| compound | space group | case | functional | remark | ⁷⁵As nuclear quadrupole coupling constant [MHz] | asymmetry parameter η | ∫(ρ↑ − ρ↓) dV over the atom's Voronoi cell [electrons] | integrated p spin density inside the atomic PAW sphere [electrons] | d-orbital spin population in the atom's PAW sphere [electrons] |
|---|---|---|---|---|---|---|---|---|---|
| zinc-blende GaAs | F-43m | Ga on As's site next to a vacancy of As, charge +2, spin 1/2, about Cs symmetry, nucleus: As with 4 Ga at 2.39 to 2.47 Å, 3.98 Å from the atom with the most spin, mean of 2 alike | HSE06 hybrid DFT | probably depends on the cell's size | 40.2 | 0.78 | 0.015 | 0.007 | 0.001 |